At the DFT-r2SCAN level, Cs2SnF4 [#62] shows a density of 4.75 g/cm³, an energy above competing phases of -13 meV/atom and a cohesive energy of 3.93 eV/atom. At the DFT-HSE06 level, NaLi2Ge3SeS5 [P-1] shows a theoretical band gap of 2.88 eV. According to DFT-r2SCAN, the (101) surface of Zn24Se6S17 [I-4m2] (remark: may be polar) has a surface energy of 0.50 J/m2. At the r²SCAN+rVV10 level, TlHo3(AsO4)4 [Pmmn] (remark: 4f moments left out) shows a net magnetic moment of 0.00 μB/atom. At the DFT-r2SCAN level, Cu2RhSiTe4(102) [#121] shows a surface energy of 0.14 J/m2. According to DFT-r2SCAN, W2NiPt3 [#28] has a shear modulus of 101 GPa and a Young's modulus of 272 GPa. At the r²SCAN+rVV10 level, VF5 [P-4] shows an electron self-trapping energy of 1.26 eV, a depth of the self-trapped electron's level of 2.76 eV and a self-trapping energy of an electron on a metal or metalloid of 1.26 eV. According to DFT-HSE06, In2Si5N8 [#31] has a theoretical band gap of 0.46 eV. Measurements on TlS (I4/mcm) find a formation enthalpy of -52.72 kJ/mol (298 K). According to r²SCAN+rVV10, thallium monosulfide [#71] has a formation energy of -0.23 eV/atom. According to DFT-HSE06, NaSnN [#186] has a theoretical least direct gap of 2.25 eV. According to r²SCAN+U, CuCo2O4H [#166] has a bulk modulus of 216 GPa. According to DFT-r2SCAN, Ag37Pb2 [#147] has a density of 10.39 g/cm³, an energy above competing phases of 20 meV/atom, a cohesive energy of 2.85 eV/atom and a states at Fermi level of 0.27 per eV per atom.